Compound; Case; Functional; Remark; Initial-state In 1s core-level shift (CLS) from the mean In binding energy in the defect-free film [eV]; Initial-state ΔBE(In 1s) vs. the same atom without the defect [eV]
a-In2O3; "In atom (with a share of the trapped electrons; neighbours O at 2.10, 2.12, 2.18 and 2.30 Å; nearest metal In at 2.87 Å; 5.38 Å from the defect) at interstitial H (charge -1; as a hydroxyl; nearest metals In at 2.6 Å, In at 2.7 Å, In at 3.0 Å, In at 3.1 Å and In at 3.2 Å)"; r2SCAN meta-GGA; "not checked against measurements; a learned potential made the glass; it may ionize in a larger cell; metals trap two of the electrons, and in HSE06 such forms are almost never as stable as charge +1; includes a lasting rearrangement of the glass; without the cell's charged background, about 0.2 eV higher per unit of positive charge; with the core hole its sign may differ"; 0.30; -0.09